Calculated properties

| Formula | Space group | Method | Density of states within about 0.2 eV of the Fermi level [states/eV per atom] |
|---|---|---|---|
| LaPdGa2Si | Imm2, #44 | WC | 0.264 |